First-principles data

DFT (r2SCAN) run on wurtzite Al0.83Sc0.17N with compensating vacancies on 2.08% of the cation sites and compensating vacancies on 2.08% of the N sites, stress-free, one quasi-random Al39Sc8N47 cell, single domain finished: e33 = 1.99 C/m², e31 = -0.59 C/m², e15 = -0.26 C/m², effective piezoelectric stress coefficient e31,f of a clamped film = -1.47 C/m²